1. rhombohedral ordered MgSe₀.₅Te₀.₅ (No. 160), (112̄0) slab, 6.6 Å thick film: revTPSS E_vac − E_CBM 3.19 eV
2. orthorhombic Mg-Sc-In compound MgSc₂In (No. 47), neutral vacant In site, 32-atom supercell: r2SCAN meta-GGA DOS within ~0.4 eV of E_F 0.911 states/eV per atom
3. LiBa5Nb4O15 (R-3m), Sb substituting for Nb (3-fold site), 1 in 4: r2SCAN meta-GGA unit cell dimension a 5.801 Å, cell parameter along the c axis 35.78 Å, average nearest-neighbor distance at the 3-coordinate dopant site 1.938 Å, relative variation of the volume per atom -0.002 %
4. Si3Ge2Sn (Cm), (010) surface, 6.0 Å film, hydrogen-capped: sX-LDA theoretical minimum direct energy gap 1.637 eV
5. monoclinic La₂AuP₂O (No. 12), (110) slab, 11.9 Å thick film: HSE06 hybrid DFT ionization potential 3.04 eV
6. hexagonal ordered GaTe₀.₂₅Se₀.₇₅ (No. 186), Ge-on-Ga substitution (site 1 of 4), 4.17% Ge doping: optB88-vdW (remark: doubtful) net spin magnetization integrated over the cell 0.238 μB, maximum site-projected spin moment 0.045 μB
7. hexagonal Cu-Sn compound Cu₃Sn (No. 194), Cd-on-Cu substitution, substituted fraction x = 1/18: rev-vdW-DF2 DOS within ~0.4 eV of E_F 0.251 states/eV per atom
8. tetragonal barium zirconium oxide (Ba₄Zr₃O₁₀) (No. 139): r2SCAN meta-GGA unit cell dimension a 4.205 Å, cell parameter along the c axis 30.25 Å
9. tetragonal vanadium niobium tantalum carbide (V₂NbTa₂C₅) (No. 139): DFT (PBEsol) volume per atom 10.2 Å3/atom
10. SrCrMn2F8 (Cmmm), (010) surface, 11.1 Å film: DFT-LDA (remark: not the ground state) net magnetization 1.17 μB/atom
11. orthorhombic Pd-Ag-Au compound Pd₅Ag₂Au (No. 65): DFT (PBEsol) bulk modulus B 177 GPa
12. tetragonal cobalt iridium platinum silicide (Co₃IrPt₄Si₄) (No. 121): DFT-LDA (remark: doubtful: it includes the strain energy of another functional's geometry) enthalpy of formation -0.59 eV atom⁻¹
13. rhombohedral magnesium titanium aluminum sulfide (Mg₂Ti₃AlS₈) (No. 166), Au-on-Mg substitution, substituted fraction x = 1/4: MS1 (remark: doubtful: it includes the strain energy of another functional's geometry) substitutional energy 2.36 eV
14. tetragonal titanium chromium nitride (Ti₄CrN₅) (No. 139), (110) slab, 8.4 Å thick film: HISS (remark: not the ground state) DOS within ~0.2 eV of E_F 0.178 states/eV per atom, spin polarisation in the vicinity of the Fermi level -48.32 %, maximum site-projected spin moment 3.244 μB
15. orthorhombic PdNi₅Te₄Se₄ (No. 44): r2SCAN meta-GGA volume per atom 20.1 Å3/atom
16. AsP5 (Cm), sheet, 2 layers: r2SCAN+D3(BJ) (remark: doubtful) ionization potential 5.07 eV
17. La2CoSi (R3m), neutral Si interstitial, 28-atom cell, from the pure elements: r2SCAN meta-GGA defect formation energy -0.91 eV
18. orthorhombic Pd-Al compound Pd₅Al₃ (No. 55), Sn-on-Pd substitution (next to 6 Al and 7 Pd), substituted fraction x = 1/20: HSE06 hybrid DFT DOS within ~0.4 eV of E_F 0.264 states/eV per atom
19. Hf3Mo2Pd (Cmmm), neutral Mo-on-Pd antisite, 24-atom cell: HSEsol DOS within ~0.4 eV of E_F 0.888 states/eV per atom
20. trigonal Ir-In compound Ir₂In₃ (No. 164), (0001) slab, 11.0 Å thick film: v2-sregTM work function Φ 4.44 eV
21. tetragonal SrTeO₄ (No. 88): TM theoretical maximum gap around the Fermi energy 2.706 eV, theoretical ε(lowest unoccupied) − ε(highest occupied) 2.706 eV
22. orthorhombic magnesium manganese oxide (MgMn₂O₄) (No. 70), Ti-on-Mn substitution, substituted fraction x = 1/8: PBEsol+SOC net spin magnetization integrated over the cell 3.001 μB, maximum site-projected spin moment 4.211 μB, largest absolute orbital contribution to an atom's magnetic moment 0.003 μB
23. rhombohedral B₇P₂As₃Sb₂ (No. 160), C-on-B substitution (next to 1 As and 3 P), substituted fraction x = 1/28: HSE06 hybrid DFT (remark: doubtful: it includes the strain energy of another functional's geometry) substitutional energy 3.31 eV
24. triclinic Ta-W-Mo compound Ta₃W₃Mo₂ (No. 2), neutral antisite Mo on the Ta sublattice (next to 8 W), 32-atom supercell: HSE06 hybrid DFT DOS within ~0.4 eV of E_F 0.405 states/eV per atom